DFT results

| Crystal | System | Method | Remark | Sc 2p core-level shift with respect to Sc_Hf in the -1 charge state [eV] |
|---|---|---|---|---|
| baddeleyite-type HfO2 | defect pair of scandium replacing hafnium and a copper interstitial (Sc_Hf–Cu_i), charge 0, atom: Sc with 7 O at 2.06 to 2.40 Å and 1 Cu at 2.44 Å, part of the defect | PBEsol ΔSCF on r²SCAN geometries | such values missed their lab check, which had only other elements | -0.08 |